HSE gives NaFeO6Br (P312) (on the lattice of NaFeO6I) a largest spin moment on one atom of 1.950 μB.